Calculated properties

* C₅Hf₂NbWZr (P6₃mc): r2SCAN ΔE_f -0.78 eV per atom